TaInSe2 (tantalum indium selenide) (P-6m2, #187) by GGA-PBE → ρ 7.675 g/cm3, average nearest-neighbour interatomic distance 2.721 angstrom, cell length a 3.456 angstrom, lattice constant c 9.493 angstrom, Se-site bond length averaged over the 3 nearest neighbours 2.603 angstrom
ordered In0.6Al0.4As (Cm, #8), +0.75% biaxial strain in the (001) plane by r²SCAN → distance from indium to the furthest atom in its first coordination sphere 2.660 angstrom, relative change in the (001) interplanar spacing -0.628 %
intermetallic V6FeNi (Pm-3, #200) by LDA → E_form -0.21 eV atom⁻¹
InAlO3 (indium aluminum oxide) (R3m, #160), -0.75% biaxial strain in the (10-10) plane by HSE06@PBE → calculated direct gap Eg,dir 3.920 eV
CuAlO2 (copper aluminum oxide) (P3m1, #156) by MS2 (remark: doubtful) → near-Fermi-level density of states (DOS, window half-width ≈ 0.2 eV) 0.247 states/eV per atom
TiAlSb2 (titanium aluminum antimonide) (P-4m2, #115) by GGA-PBE → near-Fermi-level density of states (DOS, window half-width ≈ 0.2 eV) 0.931 states/eV per atom, mean Fermi velocity ⟨vF⟩ 1.589 10⁵ m/s, spin polarisation in the vicinity of the Fermi level 91.68 %, largest local spin magnetic moment μ_spin 0.803 μ_B, ħω_p (directional average) 1.687 eV, ωp (basal plane) 1.801 eV
SrAl2HfO6 (Imm2), -1.6% biaxial strain in the (001) plane by MACE-MPA-0 (machine-learned potential) → cell volume per atom 10.4 Å³ per atom
intermetallic NaPdGa6 (P4/mmm, #123) by MACE-MPA-0 (machine-learned potential) → lowest optical-branch frequency at the BZ center (negative for an imaginary mode) 43.65 cm^-1
ordered MgSe0.75S0.25 (P-43m, #215) by rev-vdW-DF2 → cell volume per atom 26.3 Å³ per atom
ZrTaSi2 (zirconium tantalum silicide) (Pmc21, #26) by LAK (remark: doubtful: it includes the strain energy of another functional's geometry) → E_form -0.61 eV atom⁻¹
WSe3 (Pm-3m) by PET-OMAD-S (machine-learned potential) → GH 29.46 GPa, VRH-averaged elastic modulus E 79.19 GPa, single-crystal elastic constant C11 187.3 GPa, single-crystal elastic constant C12 33.40 GPa, single-crystal elastic constant C44 13.44 GPa
HfZrAs3Se (P4mm, #99), +2% biaxial strain in the (110) plane by r²SCAN → near-Fermi-level density of states (DOS, window half-width ≈ 0.2 eV) 0.173 states/eV per atom